First-principles data

Calculations on NaAg3HfS4 in P-43m, no. 215 with LDA yield a formation energy per atom of -0.81 eV/atom.
Calculations on NbSn2S2Se4 in P3m1, no. 156 with r2SCAN+rVV10 yield a formation energy per atom of -0.64 eV/atom.
Calculations on ordered In0.5Al0.5Se in Cm, no. 8 with LDA (remark: doubtful: it includes the strain energy of another functional's geometry) yield a formation energy per atom of -0.59 eV/atom.
With SevenNet-l3i5 (machine-learned potential), we obtain for V2Pd5Pt in I4/mmm, no. 139 (remark: not the ground state) a formation energy per atom of -0.28 eV/atom.
With PBEsol, we obtain for ordered La2GaSi0.5Ge2.5 in C2, no. 5 a formation energy per atom of -0.76 eV/atom.
Calculations on Sr3TaN3 in Cmcm, no. 63 with r2SCAN yield a formation energy per atom of -1.11 eV/atom.
Calculations on Na3BrF2 in P-3m1 with PBEsol yield a formation energy per atom of -2.27 eV/atom.
Calculations on Pb2Zn3S2Se3 in R3m, no. 160 with WC yield a formation energy per atom of -0.50 eV/atom.